First-principles data

crystal & space group & functional & E_coh (AFQMC) [eV per atom] & proportion of the cohesion energy arising from correlation effects [%] \\
\hline
chalcopyrite BeSiAs2 & I-42d & AFQMC on cohesion (with the RPA's size correction) & 3.85 & 42.8 \\
monoclinic Ba3SrN2F2 & Cm & AFQMC on cohesion (with the RPA's size correction) & 4.31 & 44 \\